{"formula": "Ge₄S₂SeTe", "sg": "Pm", "case": "Pm chemical order, 44% hetero-pairs", "xc": "LDA", "remark": "doubtful: it includes the strain energy of another functional's geometry", "configurational energy relative to the ordered Pm structure containing 22% unlike pairs [meV per atom]": -0.551}
{"formula": "SnHfSi₂O₈", "sg": "P2/m", "case": "Pm chemical order, 67% hetero-pairs", "xc": "HSE06", "remark": "doubtful: it includes the strain energy of another functional's geometry", "configurational energy relative to the ordered Pm structure containing 22% unlike pairs [meV per atom]": -2.532}